DFT-PBE gives the (11-20) surface of Cs3HBr2 (P-6m2) (7.3 Å film) a film thickness measured between the outermost atomic centers of 5.023 Å and a closest atom–atom distance of 2.978 Å.
vdW-DF2 predicts that a neutral Hf vacancy in HfTiO4 (Pmn21) (24-atom cell) (remark: doubtful: the cell isn't fully relaxed) has a net magnetic moment of the simulation cell (spin only) of 4 μ_B and a maximum atom-resolved spin moment of 0.997 μ_B.